Computed values

formula	space group	case	theory	remark	result
rutile TiO2	P4_2/mnm	titanium-site aluminum neighboring titanium-site gallium, charge -1, spin 1/2, about C1 symmetry, nucleus: O with 3 Ti at 1.94 to 1.98 Å, 2.73 Å from the atom with the most spin, mean of 2 alike	HSE	this charge is never the stable one	¹⁷O principal hyperfine coupling constant (smallest in magnitude) 0.31 MHz; ¹⁷O principal hyperfine coupling constant (middle by magnitude) 0.41 MHz; ¹⁷O A-tensor eigenvalue of largest magnitude -9.53 MHz; core-polarization contribution to the ¹⁷O isotropic hyperfine coupling constant 2.58 MHz
Mo single adatom on one-layer WSe2, 1.5% biaxial stretch	-	-	GGA-PBEsol	the same calculation in r2SCAN+rVV10 missed its lab check on barriers; a closer site of lower spin may have been missed	hopping barrier along the easiest diffusion direction 0.223 eV
Ga3AlP4	P-43m	Cu on Al's site, an ordered alloy, in the growth that favours it most, with chemical potentials relative to the elements of -0.08 eV for Cu and -1.28 eV for Al	r2SCAN with HSE06 band edges + a polaron self-interaction correction	not checked against measurements	E_form at the VBM (q = -1) 2.13 eV
bare (111)-oriented platinum surface	-	intact adsorbed HCOOH, θ = 0.94 nm⁻²	r2SCAN on r2SCAN+rVV10 geometries	-	electron work function (EWF) with adsorbate 5.07 eV
F on O's site in a stack of amorphous HfO2 between Ru(0001) electrodes	-	4.0 Å from the electrode's outer plane at interface 1, in the amorphous HfO2, at a site bonded to 3 Hf, 10.5×10¹³ per cm²	LAK	one site in one model; the defect moves or rebonds away from this site; only its sign was checked against measurements	ΔΦ_e, positive for increasing effective work function -0.06 eV
Si2CN4	Aea2	silicon-site strontium	HSE	this charge state isn't settled	closest strontium–nitrogen distance, charge state -1 2.38 Å; off-center displacement of Sr (charge state -1) 1.32 Å; closest strontium–nitrogen distance, charge state -2 2.38 Å; off-center displacement of Sr (charge state -2) 1.15 Å
Mo	Im-3m	randomly distributed substitutional Ti on Mo sites, c = 6.0/100 per lattice site	GGA-PBEsol	-	electronic density of states at the Fermi energy, N(E_F) 0.53 states/(eV atom)
Ge(100)-p(2×2) + 12.5 I/nm², adsorbed on the bare buckled-dimer surface	-	removal of one surface atom as GeI2(g), cell area 1.28 nm²	rev-vdW-DF2//r2SCAN+rVV10	not checked against measurements; a lower structure may exist; a rebuilt layer, which a real surface needn't reach; an upper bound	E_rem, lowest value among the sites found, any ligands sourced from the surface 1.07 eV
bare WC(0001), ending in W	-	ordered monolayer of the carboxylic acid C11H5F17O2 (R-COOH → RCOO* + ½ H2, R = 1H,1H,2H,2H-perfluorodecyl), 3.42 molecules/nm², 1 per cell	rev-vdW-DF2	not checked against measurements; a carboxylate has bent over, and binds through its carbon too	monolayer formation energy per molecule from the uncoated substrate and the vapor (negative values favorable) -2.48 eV; ΔE_rxn per unit area (vs uncoated surface + gas, negative if exothermic) -8.5 eV/nm²
a-In-Zn-O (cation ratio In:Zn = 1:1)	-	Zn atom (neighbours O at 1.87, 1.93 and 1.95 Å; nearest metal Zn at 2.69 Å; 4.74 Å from the defect) at an O vacancy holding one H (charge 0; as H on metal; the missing O was bonded to 1 In and 2 Zn; nearest metals Zn at 1.8 Å, Zn at 1.9 Å, In at 2.7 Å, Zn at 3.2 Å and Zn at 3.7 Å)	r²SCAN	not checked against measurements; a learned potential made the glass; the isotropic part lacks core polarization; this form is never the stable one in HSE06	isotropic part of the ⁶⁷Zn hyperfine interaction -2.5 MHz; principal ⁶⁷Zn hyperfine coupling constant of smallest magnitude -7.6 MHz; intermediate-magnitude ⁶⁷Zn A-tensor principal component -8.1 MHz; largest-magnitude principal component of the zinc-67 hyperfine interaction 8.2 MHz
gaseous C2HF5	-	name: pentafluoroethane	binary-encounter-Bethe (BEB) theory on G0W0 levels//ωB97X-D3(BJ)	not checked against measurements	total electron ionization cross section at 15 eV 0.0399 Å²; total electron ionization cross section at 20 eV 0.853 Å²; total electron ionization cross section at 30 eV 3.51 Å²; total electron ionization cross section at 50 eV 6.74 Å²; total electron ionization cross section at 70 eV 8.20 Å²; total electron ionization cross section at 100 eV 8.95 Å²
gas-phase silylation MoO2(acac)2 + SiHCl3 → MoO2(SiCl3)(acac) + Hacac	-	Hacac: acetylacetone (enol), acac: acetylacetonate	ωB97X-D3(BJ)	a species has a lower, rearranged form	interatomic distance R(Mo-Si) of the newly created bond in the first product 2.53 Å; first-product Mayer bond order for the newly created Mo–Si bond 0.89; Hirshfeld charge of Mo in the first product 0.81 e
amorphous phase of In-Ga-Zn-O with 3:2:1 cation stoichiometry	-	O atom (neighbours Ga at 1.90 Å (which has 4 O), Ga at 1.94 Å (3 O), Zn at 2.09 Å (4 O), In at 2.12 Å (6 O); 2.84 Å from the defect) at an O vacancy holding one H (charge -1; as H on metal; the missing O was bonded to 1 In, 1 Ga and 1 Zn; nearest metals In at 1.7 Å, Ga at 1.8 Å, Ga at 2.7 Å, Ga at 3.1 Å and In at 3.7 Å)	r²SCAN	such values missed their lab check; a learned potential made the glass; metals trap two of the electrons, and in HSE06 such forms are almost never as stable as charge +1; includes a lasting rearrangement of the glass; the sign means little, as η is near 1	oxygen-17 quadrupolar coupling C_Q 2.03 MHz; quadrupolar asymmetry parameter η_Q 0.94
β-Si3N4(0001) with 6.0 NH2/nm² and 6.0 NH/nm²	-	band of the Hf-N stretch of NH2 bonded to Hf (mixed with the motion of the slab's own bonds; one mode per cell) at the reacting site after the step N-H* + N-Hf(NH2)3* → (N)2Hf(NH2)2* + NH3 (earlier: HfCl4 binds at N-H and loses Cl as HCl, then NH3 replaces the grafted group's Cl with NH2, releasing HCl (three times)), simulation cell of 1.5 nm²	rev-vdW-DF2	the product may have lower forms	average interatomic distance in the bonds that stretch 2.078 Å
bare Si0.5Ge0.5(100), with buckled dimers (p(2×2))	-	surface Si atom (bonded to 3 Ge, and to Cl of the adsorbate; 0.5 Å below the adsorbate-free surface's top heavy atom) beside reacted BCl3 (split into BCl2 (on Ge) and Cl (on Si)), coverage 0.82 per nm²	r2SCAN+rVV10	one random arrangement of the alloy; other products may be lower	shortest Si–Ge bond length 2.39 Å; longest Si–Ge bond length 2.46 Å; Si–Cl bond length to the adsorbate 2.08 Å
CoSi	P2_13	substrate-free layer, 0.66 nm thick, parallel to the (100) plane, 12-atomic-layer slab, both surfaces Co/Si-terminated and cut 0.87 Å above the next Co/Si layer, ordered Cl adlayer on the top surface at 5.2 atoms/nm²	PBEsol on rescaled r2SCAN geometries	this method missed its lab check on elements' work functions	average work function of the top and bottom surfaces 4.94 eV